Calculations on Pb4ZnS2Te3 [R3m] with PBE0 yield a calculated E_g (direct) of 2.462 eV.
With GGA-PBEsol, we obtain for HfTiPd2W2 [Imm2] (under uniaxial strain of +2.25% in the [010] direction) a softest optical mode frequency at q = 0 (negative if unstable) of -41.71 1/cm.
Calculations on MgZn3Y2Si4 [Fmmm] with PET-MAD-S 1.6 (machine-learned potential) yield a volume per atom of 17.9 A^3/atom.
Calculations on GdSnO [P4/nmm] with MACE-MPA-0 (machine-learned potential) (remark: without LO-TO splitting) yield a highest optical phonon frequency at Γ of 445 1/cm.